DFT results

Cu2GaBS4 (I-4) / PBEsol, with HSE06's band energies / relative contribution of acoustic phonons to the resistivity for conduction electrons, to the nearest 5 per cent: 10 % / electron momentum scattering time: 54 fs / electron mobility along the highest-mobility axis (full matrix elements): 220 cm² V⁻¹ s⁻¹ / magnitude of the Seebeck coefficient at an electron concentration of 10¹⁸ cm⁻³ in that model: 410 uV/K / conduction-band density-of-states mass from the HSE06 band structure: 0.76 m₀ / electron mobility perpendicular to the c axis in a tetragonal, trigonal or hexagonal crystal: 220 cm² V⁻¹ s⁻¹
CdI2-type GeI2 (P-3m1, no. 164), carriers: electrons / PBEsol, with HSE06's band energies / relative contribution of acoustic phonons to the resistivity for conduction electrons, to the nearest 5 per cent: 5 % / conduction-band density-of-states mass from the HSE06 band structure: 0.41 m₀
stannite-type CuZn2InS4 / PBEsol, with HSE06's band energies / relative contribution of acoustic phonons to the resistivity for conduction electrons, to the nearest 5 per cent: 0.00 % / electron momentum scattering time: 74 fs / electron mobility along the highest-mobility axis (full matrix elements): 680 cm² V⁻¹ s⁻¹ / magnitude of the Seebeck coefficient at an electron concentration of 10¹⁸ cm⁻³ in that model: 240 uV/K / conduction-band density-of-states mass from the HSE06 band structure: 0.19 m₀ / electron mobility perpendicular to the c axis in a tetragonal, trigonal or hexagonal crystal: 680 cm² V⁻¹ s⁻¹
RhSbS (P2_13, no. 198) / PBEsol, with HSE06's band energies / relative contribution of acoustic phonons to the resistivity for conduction electrons, to the nearest 5 per cent: 10 % / electron momentum scattering time: 21 fs / electron mobility along the highest-mobility axis (full matrix elements): 17 cm² V⁻¹ s⁻¹ / magnitude of the Seebeck coefficient at an electron concentration of 10¹⁸ cm⁻³ in that model: 630 uV/K / conduction-band density-of-states mass from the HSE06 band structure: 4.21 m₀ / thermopower magnitude at a hole density of 10¹⁸ cm⁻³ from the same model: 480 uV/K
RbNbO3 (P4mm, no. 99) / PBEsol, with HSE06's band energies / relative contribution of acoustic phonons to the resistivity for conduction electrons, to the nearest 5 per cent: 5 % / electron momentum scattering time: 7 fs / electron mobility along the highest-mobility axis (full matrix elements): 36 cm² V⁻¹ s⁻¹ / magnitude of the Seebeck coefficient at an electron concentration of 10¹⁸ cm⁻³ in that model: 490 uV/K / conduction-band density-of-states mass from the HSE06 band structure: 1.72 m₀ / electron mobility perpendicular to the c axis in a tetragonal, trigonal or hexagonal crystal: 36 cm² V⁻¹ s⁻¹
ZnAlAsS (R3m, no. 160) / PBEsol, with HSE06's band energies / relative contribution of acoustic phonons to the resistivity for conduction electrons, to the nearest 5 per cent: 5 % / electron momentum scattering time: 71 fs / electron mobility along the highest-mobility axis (full matrix elements): 650 cm² V⁻¹ s⁻¹ / magnitude of the Seebeck coefficient at an electron concentration of 10¹⁸ cm⁻³ in that model: 240 uV/K / conduction-band density-of-states mass from the HSE06 band structure: 0.20 m₀ / electron mobility perpendicular to the c axis in a tetragonal, trigonal or hexagonal crystal: 560 cm² V⁻¹ s⁻¹
orthorhombic LaScO3 (Pnma, no. 62) / PBEsol, with HSE06's band energies / relative contribution of acoustic phonons to the resistivity for conduction electrons, to the nearest 5 per cent: 5 % / electron momentum scattering time: 15 fs / electron mobility along the highest-mobility axis (full matrix elements): 22 cm² V⁻¹ s⁻¹ / magnitude of the Seebeck coefficient at an electron concentration of 10¹⁸ cm⁻³ in that model: 480 uV/K / conduction-band density-of-states mass from the HSE06 band structure: 1.37 m₀ / weighted electron mobility μ(m*_DOS/me)^(3/2): 30 cm² V⁻¹ s⁻¹
Ag2HgSiSeS3 (Cm, no. 8) / PBEsol, with HSE06's band energies / relative contribution of acoustic phonons to the resistivity for conduction electrons, to the nearest 5 per cent: 5 % / electron momentum scattering time: 36 fs / electron mobility along the highest-mobility axis (full matrix elements): 360 cm² V⁻¹ s⁻¹ / magnitude of the Seebeck coefficient at an electron concentration of 10¹⁸ cm⁻³ in that model: 280 uV/K / conduction-band density-of-states mass from the HSE06 band structure: 0.20 m₀ / weighted electron mobility μ(m*_DOS/me)^(3/2): 26 cm² V⁻¹ s⁻¹
SrZn2O3 (Immm, no. 71) / PBEsol, with HSE06's band energies / relative contribution of acoustic phonons to the resistivity for conduction electrons, to the nearest 5 per cent: 0.00 % / electron momentum scattering time: 23 fs / electron mobility along the highest-mobility axis (full matrix elements): 130 cm² V⁻¹ s⁻¹ / magnitude of the Seebeck coefficient at an electron concentration of 10¹⁸ cm⁻³ in that model: 300 uV/K / conduction-band density-of-states mass from the HSE06 band structure: 0.31 m₀ / hole transport relaxation time τh: 9 fs
MgP4 (P2_1/c, no. 14) / PBEsol, with HSE06's band energies / relative contribution of acoustic phonons to the resistivity for conduction electrons, to the nearest 5 per cent: 10 % / electron momentum scattering time: 35 fs / electron mobility along the highest-mobility axis (full matrix elements): 200 cm² V⁻¹ s⁻¹ / magnitude of the Seebeck coefficient at an electron concentration of 10¹⁸ cm⁻³ in that model: 420 uV/K / conduction-band density-of-states mass from the HSE06 band structure: 0.81 m₀ / acoustic-phonon share of the inverse hole mobility 1/μh (nearest 5%): 0.00 %
PtS2 (R-3m, no. 166), carriers: electrons / PBEsol, with HSE06's band energies / relative contribution of acoustic phonons to the resistivity for conduction electrons, to the nearest 5 per cent: 30 % / conduction-band density-of-states mass from the HSE06 band structure: 1.98 m₀
calcite LuBO3 / PBEsol, with HSE06's band energies / relative contribution of acoustic phonons to the resistivity for conduction electrons, to the nearest 5 per cent: 0.00 % / electron momentum scattering time: 15 fs / electron mobility along the highest-mobility axis (full matrix elements): 56 cm² V⁻¹ s⁻¹ / magnitude of the Seebeck coefficient at an electron concentration of 10¹⁸ cm⁻³ in that model: 350 uV/K / conduction-band density-of-states mass from the HSE06 band structure: 0.47 m₀ / electron mobility perpendicular to the c axis in a tetragonal, trigonal or hexagonal crystal: 56 cm² V⁻¹ s⁻¹